Simulation summary

HfZrSbAs (P63mc), neutral Sb-on-As antisite, 32-atom cell, from the pure elements | PBEsol | formation energy 1.55 eV